Calculated properties

Within PBE, CdHgSTe (P3m1) is found to have a C44 of 10.42 GPa, a Poisson's ratio ν_H in the Hill approximation of 0.360, an aggregate compressional wave velocity V_P of 2.999 km s⁻¹, an aggregate shear-wave velocity V_S of 1.403 km s⁻¹ and a Debye temperature (elastic) of 148.3 K. Within PET-OMat-S (machine-learned potential), rhombohedral ordered Cd0.5Hg0.5Se (R3m) is found to have a C44 of 12.52 GPa, a Poisson's ratio ν_H in the Hill approximation of 0.348, an aggregate compressional wave velocity V_P of 3.100 km s⁻¹, an aggregate shear-wave velocity V_S of 1.498 km s⁻¹ and a Debye temperature (elastic) of 160.7 K. Within optB88-vdW, tetragonal baria (P4/nmm) (using the PbO cell parameters) is found to have a C44 of 17.54 GPa. In3GaSe2S2 (P3m1) was studied in PET-OMat-S+D3(BJ) (machine-learned potential), where its C44 equals 8.07 GPa. hexagonal titanium diboride was studied in PET-OMat-S (machine-learned potential), where its C44 equals 246.5 GPa, its Poisson's ratio ν_H in the Hill approximation equals 0.126, its aggregate compressional wave velocity V_P equals 11.34 km s⁻¹, its aggregate shear-wave velocity V_S equals 7.420 km s⁻¹ and its Debye temperature (elastic) equals 1183 K. Experimentally, it has a C44 of 260 GPa (single crystal, dynamic resonance), a Poisson's ratio of 0.11 (ceramic, hot pressed), a longitudinal speed of sound of 11000 m/s (ceramic, hot-pressed armor-grade), a transverse speed of sound of 7431 m/s (ceramic) and a Debye temperature of 807 K (calorimetric, low-temperature heat capacity).